Computed values

rhombohedral BaSrSbI (No. 160) by PBEsol → lowest zone-center optical phonon frequency (negative if imaginary) 54.19 cm-1
monoclinic Co6AgCu (No. 12) by PBEsol → lowest zone-center optical phonon frequency (negative if imaginary) 115.7 cm-1
orthorhombic CdMgSeTe (No. 31) by PET-OMat-S (machine-learned potential) → lowest zone-center optical phonon frequency (negative if imaginary) 34.57 cm-1
trigonal Ni2AgCuSn4 (No. 164) by HSE06 → lowest zone-center optical phonon frequency (negative if imaginary) 60.18 cm-1
tetragonal Ce2Pt4ZnAl3 (No. 115) by PET-OMat-S (machine-learned potential) → lowest zone-center optical phonon frequency (negative if imaginary) 50.42 cm-1
tetragonal ZrNb2Mn (No. 123) by vdW-DF2 → lowest zone-center optical phonon frequency (negative if imaginary) 100.2 cm-1
NbTa2W8 (C2/m) by PET-MAD-S 1.6 (machine-learned potential) → lowest zone-center optical phonon frequency (negative if imaginary) 99.45 cm-1
AuNi4In (Cmmm) by PBEsol → lowest zone-center optical phonon frequency (negative if imaginary) 83.37 cm-1